1. Zr2S3Te (P3m1), neutral Te vacancy, 24-atom cell: PBE+D3(BJ) mean outward relaxation of the nearest neighbours around the defect 0.222 Å, maximum host-atom displacement 0.624 Å
2. Ga₅AlP₃As₃ (Pm), neutral arsenic vacancy (site 2 of 3), 24-site supercell: PBE mean outward relaxation of the nearest neighbours around the defect -0.174 Å, maximum host-atom displacement 0.596 Å
3. In₅P₂As₂Sb (Cm), neutral indium-on-arsenic antisite defect (site 1 of 2), 30-site supercell: LDA mean outward relaxation of the nearest neighbours around the defect 0.081 Å, maximum host-atom displacement 0.126 Å
4. InAl2N3 (Cm), neutral N vacancy (site 5 of 6), 36-atom cell: PBE mean outward relaxation of the nearest neighbours around the defect 0.005 Å, maximum host-atom displacement 0.273 Å
5. WSeTe (P-6m2), neutral tungsten-on-tellurium antisite defect, 24-atom simulation cell, -0.5% equibiaxial strain parallel to (0001): rev-vdW-DF2 mean outward relaxation of the nearest neighbours around the defect -0.244 Å, maximum host-atom displacement 0.264 Å
6. In₃P₂As (I-4m2), neutral indium vacancy (next to 4 P), 30-site supercell: PBEsol mean outward relaxation of the nearest neighbours around the defect -0.226 Å, maximum host-atom displacement 0.227 Å
7. alpha-cristobalite SiO₂, neutral oxygen vacancy, 24-site supercell: r2SCAN mean outward relaxation of the nearest neighbours around the defect -0.288 Å, maximum host-atom displacement 0.931 Å
8. PbCdTe₂ (R-3m), neutral cadmium vacancy, 28-site supercell: PBE mean outward relaxation of the nearest neighbours around the defect 0.091 Å, maximum host-atom displacement 0.112 Å
9. K₂Se (I4/mmm), neutral potassium vacancy, 24-atom simulation cell, +1.5% equibiaxial strain parallel to (001): PBEsol mean outward relaxation of the nearest neighbours around the defect 0.129 Å, maximum host-atom displacement 0.213 Å
10. SnGeSSe (R3m), neutral Se-on-S antisite, 28-atom cell: r2SCAN mean outward relaxation of the nearest neighbours around the defect 0.045 Å, maximum host-atom displacement 0.079 Å
11. InAlAs₂ (R3m), neutral indium vacancy (site 1 of 2), 32-site supercell: PBEsol mean outward relaxation of the nearest neighbours around the defect -0.338 Å, maximum host-atom displacement 0.407 Å
12. BaPtZnGa (R3m), neutral gallium-on-platinum antisite defect, 32-site supercell: PBEsol mean outward relaxation of the nearest neighbours around the defect 0.004 Å, maximum host-atom displacement 0.186 Å
13. Ti8Si7Ge (P2/m), neutral Ti vacancy (next to 8 Si and 4 Ti), 32-atom cell: PBE mean outward relaxation of the nearest neighbours around the defect -0.069 Å, maximum host-atom displacement 0.153 Å
14. ZrPCl (P3m1), neutral chlorine vacancy, 27-atom simulation cell, +2.4% equibiaxial strain parallel to (0001): PBE+D3(BJ) mean outward relaxation of the nearest neighbours around the defect 0.141 Å, maximum host-atom displacement 0.168 Å
15. Pt₆GaSn (P4/mmm), neutral tin vacancy, 32-site supercell: PBE mean outward relaxation of the nearest neighbours around the defect -0.053 Å, maximum host-atom displacement 0.055 Å
16. RbLaS₂ (R-3m), neutral lanthanum-on-rubidium antisite defect, 28-atom simulation cell, -2% equibiaxial strain parallel to (0001): PBE mean outward relaxation of the nearest neighbours around the defect -0.280 Å, maximum host-atom displacement 0.289 Å
17. VMoN₂ (P6₃/mmc), neutral vanadium vacancy, 32-site supercell: PBE mean outward relaxation of the nearest neighbours around the defect 0.074 Å, maximum host-atom displacement 0.147 Å
18. InGa₃As₂Sb₂ (Amm2), neutral gallium vacancy (site 1 of 2), 32-site supercell: PBE mean outward relaxation of the nearest neighbours around the defect -0.247 Å, maximum host-atom displacement 0.334 Å
19. Al4SiO8 (C2/m), neutral Al vacancy (4-fold site), 26-atom cell: PBEsol mean outward relaxation of the nearest neighbours around the defect 0.149 Å, maximum host-atom displacement 0.238 Å
20. Ta3VO8 (Cmmm), neutral O vacancy (site 1 of 3), 24-atom cell: PBE mean outward relaxation of the nearest neighbours around the defect -0.176 Å, maximum host-atom displacement 0.212 Å
21. Hf₄ZrC₅ (R-3m), neutral carbon vacancy (site 3 of 3), 30-site supercell: PBEsol mean outward relaxation of the nearest neighbours around the defect 0.100 Å, maximum host-atom displacement 0.101 Å
22. Al₃As₂Sb (P3m1), neutral aluminum-on-antimony antisite defect, 24-site supercell: PBEsol mean outward relaxation of the nearest neighbours around the defect -0.044 Å, maximum host-atom displacement 0.117 Å
23. Hf3Ti2Se6Te4 (P3m1), neutral Hf vacancy (site 3 of 3), 45-atom cell: PBE+D3(BJ) mean outward relaxation of the nearest neighbours around the defect 0.262 Å, maximum host-atom displacement 0.741 Å
24. chalcopyrite CuBS₂, neutral copper vacancy, 32-site supercell: r2SCAN mean outward relaxation of the nearest neighbours around the defect -0.077 Å, maximum host-atom displacement 0.088 Å
25. Zr₄WC₅ (R-3m), neutral carbon vacancy (site 3 of 3), 30-site supercell: PBE mean outward relaxation of the nearest neighbours around the defect 0.177 Å, maximum host-atom displacement 0.276 Å
26. Cd₃ZnS₄ (P-43m), neutral zinc vacancy, 32-site supercell: PBEsol mean outward relaxation of the nearest neighbours around the defect -0.042 Å, maximum host-atom displacement 0.064 Å
27. Cd₂HgZnTe₄ (I-4), neutral tellurium-on-mercury antisite defect, 40-site supercell: PBE mean outward relaxation of the nearest neighbours around the defect 0.168 Å, maximum host-atom displacement 0.324 Å
28. Ga5AlAs6 (P3m1), neutral As-on-Ga antisite (site 3 of 5), 36-atom cell: PBEsol mean outward relaxation of the nearest neighbours around the defect 0.125 Å, maximum host-atom displacement 0.157 Å
29. Ba₂CuO₃ (Immm), neutral oxygen vacancy (next to 2 Cu), 30-site supercell: PBEsol mean outward relaxation of the nearest neighbours around the defect 0.003 Å, maximum host-atom displacement 0.147 Å
30. Cu₄SbAs (P4mm), neutral copper vacancy (next to 1 As, 4 Cu and 4 Sb), 24-site supercell: PBEsol mean outward relaxation of the nearest neighbours around the defect -0.019 Å, maximum host-atom displacement 0.061 Å
31. Al₆N₅P (P3m1), neutral phosphorus-on-nitrogen antisite defect (site 1 of 5), 36-site supercell: PBEsol mean outward relaxation of the nearest neighbours around the defect 0.330 Å, maximum host-atom displacement 0.675 Å
32. Ga₃AlP₄ (Pmm2), neutral phosphorus-on-gallium antisite defect (site 2 of 2), 32-site supercell: PBE mean outward relaxation of the nearest neighbours around the defect 0.048 Å, maximum host-atom displacement 0.075 Å